Calculated properties

r2SCAN+rVV10 on rev-vdW-DF2 geometries run on bare GaN(10-10), ordered monolayer of the carboxylic acid C12H25NO2 (R-COOH → RCOO* + H*, R = 11-aminoundecyl, H* on a surface anion), 3.04 molecules per nm², 1 per cell (remark: not checked against measurements) finished: reaction energy per molecule (from the uncoated surface and the gas, negative if favourable) = -4.62 eV
r2SCAN + harmonic transition-state theory run on Zr in P6₃/mmc, interstitial fluorine (Fᵢ) diffusion, fast-diffusion direction, almost isotropic (remark: not checked against measurements) finished: log10 of the diffusivity in m²/s (100 °C) = -24.3, log10 of the diffusivity in m²/s (400 °C) = -16.3, log10 of the diffusivity in m²/s (800 °C) = -12.6, activation energy of diffusion (Arrhenius slope at 400 °C) = 1.33 eV, log10 of the diffusion prefactor D0 in m²/s (400 °C) = -6.3
HSE06-D3(BJ)//r2SCAN+rVV10 run on adsorbate-free Y₂O₃(111) (bixbyite), ligand transfer O* + COF2 → O-COF* + F*, which hands F to a top Y atom (originally bonded to 5 O), 1.94 nm² surface cell (remark: not checked against measurements; a higher saddle may lie on the way; the saddle covers only a later part of the step; the saddle covers only part of the step) finished: reverse barrier = 1.46 eV
HSE06 hybrid DFT run on As₂Se₃ in C2/m, Taᵢ, atoms exchanged with reservoirs of the pure elements (remark: a lower state may be missing; a hybrid suits this metal reservoir poorly; not checked against measurements) finished: formation energy with Fermi level at valence band top (charge -1) = 0.97 eV
ωB97M-V/C-PCM//B3LYP-D4 run on the aqueous cleavage of the Si-O bond of Si(OH)3-OAs(OH)2 (a cluster model of arsenic-doped oxide) by OH⁻ with N(CH3)4⁺, 3 further explicit waters, etchant at 1 mol/L, its parts already together, associative path (remark: this method missed its lab check) finished: Gibbs energy barrier at 25 °C (largest rise from the reactants or any minimum reached first) = 57.5 kJ/mol, log10 of the Eyring rate per bond in s⁻¹ (25 °C, 1 mol/L of preassociated etchant) = 2.7
r2SCAN+rVV10 run on InSb (110) surface, otherwise clean, reaction PH3(g) + CH3* → PH2* + CH4(g) (exchange with a surface group; the molecule's H atom bonds to the surface group's C atom, and the rest of the molecule stays on the surface) at a surface In atom, Sb-H at a neighbouring site, 1.80 nm² periodic surface cell finished: Bader charge of the reacting In atom at the transition state = 0.71 e, Bader charge of the reacting C atom at the transition state = -0.41 e, Bader charge of the reacting P atom at the transition state = 0.79 e, Bader charge of the reacting H atom at the transition state = 0.18 e
binary-encounter-Bethe (BEB) theory on Hartree-Fock orbitals with an ωB97M-V threshold run on gaseous Zr(MeCp)2, name: bis(methylcyclopentadienyl)zirconium (remark: not checked against measurements) finished: total electron-impact ionization cross section at 8 eV = 1.52 Å²
r2SCAN meta-GGA run on zircon (ZrSiO₄), Hᵢ, charge +1, C1 symmetry, local vibrational mode: the highest of 4, mainly a stretch of O-H (remark: rough, as the stretch pulls hard on its neighbours) finished: harmonic wavenumber = 3194 cm-1, harmonic wavenumber (D in place of the defect's H) = 2326 cm-1, harmonic wavenumber (¹⁸O in place of ¹⁶O at an O 1.00 Å from the defect's H) = 3183 cm-1
rev-vdW-DF2 with HSE06 band edges run on ceria (CeO2) in Fm-3m, Bi on Ce's site, with the pure elements as reservoirs (remark: not checked against measurements) finished: formation energy with Fermi level in mid gap = 7.63 eV, most stable charge with Fermi level in mid gap = -1 e
r2SCAN+rVV10//rev-vdW-DF2 run on iodine adatom on Si-terminated NbSi₂(101̄2) bearing 9.8 preadsorbed Si atoms per square nanometre, surface cell area 1.53 nm² (remark: the same calculation in rev-vdW-DF2 missed its lab check on clean surfaces) finished: adsorption energy (negative if bound) = -2.71 eV, change in adsorption energy from the clean surface (positive if weaker) = 0.18 eV
transition-state theory on HSE06-D3(BJ)//r2SCAN+rVV10 run on α-cristobalite SiO₂(101) with 4.9 OCH₃ per 100 Å², etch step (*O)3Si(OCH3) + HF(g) + HF(g) → (*O)2SiF(OCH3) + *OH + HF(g) (HF breaking the Si-O back bond, with a second HF as the proton's relay), 1.63 nm² surface cell (remark: r2SCAN+rVV10 missed its lab check on barriers; the products lie above the transition state) finished: log10 of the rate constant of crossing the barrier in s⁻¹ (from the adsorbed state, 25 °C) = -10.2, log10 of the rate constant of crossing the barrier in s⁻¹ (from the adsorbed state, 250 °C) = -1.2, log10 of the rate constant of crossing the barrier in s⁻¹ (from the adsorbed state, 600 °C) = 3.5
r2SCAN meta-GGA run on am-In₂O₃, In atom (bonded to 5 O; 2.64 Å from the defect) at interstitial H (charge -1; as a hydroxyl; nearest metals In at 2.6 Å, In at 2.7 Å, In at 2.9 Å, In at 3.2 Å and In at 3.2 Å) (remark: not checked against measurements; a learned potential made the glass; metals trap two of the electrons, and in HSE06 such forms are almost never as stable as charge +1; includes a lasting rearrangement of the glass; without the cell's charged background, about 0.2 eV higher per unit of positive charge; with the core hole its sign may differ) finished: initial-state In 1s binding-energy shift (relative to its element's mean in the defect-free film) = 0.05 eV, initial-state In 1s binding-energy shift (relative to the same atom without the defect) = 0.19 eV
rev-vdW-DF2 run on S adsorbed on Al/Ru-terminated RuAl(110), sulfur coverage of 1.3 nm⁻², most stable position finished: largest displacement of a host atom = 0.12 Å, strain energy of the host lattice = 0.14 eV
RPBE on r2SCAN geometries run on intermetallic Mo₃Al in Pm3̄n, vacancy-mediated migration of silicon, initial configuration Si on Mo site plus V(Mo), ground-state pair has Si shifted to the Al site (remark: not checked against measurements; the host rearranges differently round the pair and the lone vacancy) finished: solute-vacancy binding energy (positive if they attract) = 1.21 eV
r2SCAN meta-GGA run on amorphous In-Ga-Zn oxide (In:Ga:Zn = 2:1:2), O atom (bonded to 3 In and 1 Zn; 2.74 Å from the defect) at an O vacancy (charge +2; the missing O was bonded to 1 In and 3 Zn; nearest metals Zn at 1.9 Å, Zn at 2.4 Å, Zn at 2.4 Å, In at 2.6 Å and Zn at 3.1 Å) (remark: not checked against measurements; a learned potential made the glass; without the cell's charged background, about 0.2 eV higher per unit of positive charge; with the core hole its sign may differ) finished: initial-state O 1s binding-energy shift (relative to its element's mean in the defect-free film) = 1.00 eV, initial-state O 1s binding-energy shift (relative to the same atom without the defect) = 0.53 eV
LC-ωPBE-D3(BJ)/SMD//B3LYP-D4 run on Ge-Ge bond-breaking attack of HF₂⁻(aq) on the Ge(GeH₃)(OH)F-GeH₃ cluster model of germanium, 3 additional explicit water molecules, 1 M etchant, associative mechanism (remark: this method missed its lab check; the vibrations don't confirm a saddle) finished: Gibbs energy of the first transition state relative to the separated reactants (Ge-F forms and 2 H transfers, 25 °C) = 37.8 kJ/mol
RPBE on r2SCAN geometries run on W in Im-3m, Be migration by the vacancy mechanism, on W's site, paired with a vacancy of W (remark: not checked against measurements) finished: migration barrier (in all three dimensions) = 1.67 eV, top of the highest hop in which the guest moves (above the lowest guest-vacancy pair) = 0.27 eV, solute-vacancy binding energy (positive if they attract) = 0.04 eV
r2SCAN meta-GGA run on a-Ga-Zn-O (cation ratio Ga:Zn = 1:2), O atom (bonded to 1 Ga and 3 Zn; 2.94 Å from the defect) at an O vacancy holding one H (charge +1; as H on metal; the missing O was bonded to 1 Ga and 3 Zn; nearest metals Zn at 1.7 Å, Zn at 2.3 Å, Zn at 2.5 Å, Zn at 2.6 Å and Ga at 3.3 Å) (remark: such values missed their lab check; a learned potential made the glass; includes a lasting rearrangement of the glass) finished: quadrupole coupling C_Q of ¹⁷O = -0.78 MHz, field-gradient asymmetry η = 0.10
HSE06 hybrid DFT run on hafnium zirconium oxide (HfZrO₄) in Pc, Ga_Hf–Y_Hf pair, polar orthorhombic phase, Hf and Zr in alternate (001) planes, charge -1, spin 1/2, about C1 symmetry, nucleus: O with 1 Zr at 2.06 Å, 1 Hf at 2.10 Å and 1 Y at 2.15 Å, 2.92 Å from the atom with the most spin (remark: a lower, rearranged state exists) finished: net p spin on the atom (in its PAW sphere) = 0.018 electrons
r2SCAN meta-GGA run on interstitial Ag in amorphous Al₂O₃, q = +1, mean over supercells (remark: not checked against measurements; a learned potential made the glass; a lower path may be missing; the glass settles at the lowest site, which raises the barrier) finished: barrier to migrate 10 Å from its lowest site = 2.51 eV
harmonic transition-state theory on rev-vdW-DF2 run on reaction Si3H8* → SiH3SiH2* + SiH3* on Si-terminated PtSi(011) (axes b < a < c) precovered with 15.8 Si per nm², surface cell area 1.58 nm² (remark: this method missed its lab check on clean surfaces' barriers; the surface itself rearranges; the layer rearranges into a lower form than its reference; the search may have missed a lower arrangement of the layer) finished: log10 of the backward rate constant in s⁻¹ (300 °C, per site at unit coverages) = -8.9
r2SCAN meta-GGA run on intermetallic CoAl in Pm3̄m, strained along the (100) plane normal, no lateral cell relaxation (remark: run without spin, though a magnetic state lies lower at the highest stress; past the first instability in r2SCAN) finished: distance between the Co-Co neighbours that the load stretches most (at 30% tensile strain) = 3.666 Å, distance between the Co-Co neighbours that the load stretches most (at 33% tensile strain) = 3.750 Å, distance between the Co-Co neighbours that the load stretches most (at 36% tensile strain) = 3.835 Å, distance between the Co-Co neighbours that the load stretches most (at 39% tensile strain) = 3.919 Å, distance between the Co-Co neighbours that the load stretches most (at 42% tensile strain) = 4.004 Å, distance between the Co-Co neighbours that the load stretches most (at 45% tensile strain) = 4.089 Å
rev-vdW-DF2 run on gaseous Fe(C6H12NS2)3 (C6H12NS2 has SMILES CCN(C(=S)[S-])C(C)C), from the P21/c crystal, 4 f.u. per primitive cell finished: dipole moment = 0.38 D, mean Fe-S bond length = 2.284 Å
ωB97X-D3(BJ) run on transition state for the gas-phase abstraction reaction MoBr₄ + SiCl₃ → MoBr₃ + SiBrCl₃, quartet path finished: Mo-Br distance (breaking bond) = 2.49 Å, Mo-Br Mayer bond order (breaking bond) = 0.74, Si-Br distance (forming bond) = 2.44 Å, Si-Br Mayer bond order (forming bond) = 0.68